Simulation summary

r2SCAN run on ZrSi2 (Fddd), (010) surface, ending in Si over Zr finished: outward relaxation of surface Si atoms relative to the slab center = -0.32 Å
r2SCAN run on Sc₄Pd₃Zn(104) (P4/mmm), Sc₄Pd₃Zn termination above Sc₄Pd₃Zn finished: outward relaxation of surface Pd atoms relative to the slab center = -0.28 Å, outward relaxation of surface Zn atoms relative to the slab center = 0.08 Å
r2SCAN+rVV10 run on Sc₅SiTe₅(010) (C2/m), Sc₅SiTe₅ termination above Sc₅SiTe₅ finished: outward relaxation of surface Si atoms relative to the slab center = -0.13 Å
r2SCAN+rVV10 run on PtNb₈S₂₀(201) (C2/m), half a plane of S termination above 2 S and S finished: outward relaxation of surface S atoms relative to the slab center = -0.03 Å
r2SCAN run on Sr2ZnGe2O7 (P-421m), (100) surface, ending in O over Sr finished: outward relaxation of surface O atoms relative to the slab center = -0.28 Å
r2SCAN run on La4Cu3MoO12 (P21/m), (001) surface, ending in O over La2MoO5 finished: outward relaxation of surface O atoms relative to the slab center = 0.01 Å
r2SCAN run on Hf₃Ge₂(110) (P4/mbm), half a plane of Hf₂Ge₂ termination above Ge finished: outward relaxation of surface Ge atoms relative to the slab center = -0.03 Å, outward relaxation of surface Hf atoms relative to the slab center = -0.26 Å
r2SCAN run on Ti₃Bi₂(01-12) (R-3m), Bi termination above Ti finished: outward relaxation of surface Bi atoms relative to the slab center = 0.08 Å
r2SCAN run on Pd₅TlAs(101) (P4/mmm), half a plane of Pd termination above Pd and Pd finished: outward relaxation of surface Pd atoms relative to the slab center = -0.26 Å
r2SCAN run on monoclinic silver(I) carbonate(10-1), 2 O termination above C finished: outward relaxation of surface O atoms relative to the slab center = 0.00 Å
r2SCAN run on Ho₂Al(100) (Pnma), Ho termination above Ho and Al finished: outward relaxation of surface Ho atoms relative to the slab center = -0.17 Å
r2SCAN run on NbRhSi(210) (Pnma), Si termination above Nb finished: outward relaxation of surface Si atoms relative to the slab center = 0.01 Å